DFT results

Q: What does r2SCAN give for neutral magnesium on the indium site (Mg$_\text{In}$) (site 1 of 2) in MgIn$_2$GeO$_6$ (R3, rhombohedral) (supercell size: 40 atoms)?
A: The mean outward relaxation of the nearest neighbours around the defect is -0.038 Å and the largest atomic shift in the host crystal is 0.072 Å.

Task: estimate the r2SCAN+SOC result for the (100) surface plane of PdTe$_5$ (P2/m, monoclinic) (film thickness 10.2 Å) (remark: doubtful: it includes the strain energy of another functional's geometry).
Answer: surface formation energy 0.26 J/m2

Q: What does HSE06 give for magnesium substituting for aluminum (Mg$_\text{Al}$) (site 2 of 6) in GaAl$_6$NP$_6$ (Cm, monoclinic) (sublattice concentration 1/18)?
A: The computed maximum bandgap in the neighbourhood of the Fermi energy is 1.355 eV and the computed electronic gap between occupied and empty levels is 0.000 eV.

Task: estimate the SevenNet-l3i5 (machine-learned potential) result for Sr substituting for Ca in CaCu4In (F-43m) (1 in 4).
Answer: substitution energy 0.61 eV